{"compound": "AsBrNa₄", "space_group": "#139", "system": "ε_biax = -3% in the (001) plane", "method": "PET-OMAD-S (machine-learned potential)", "lowest zone-centre optic mode frequency (negative when imaginary) [1/cm]": 22.48}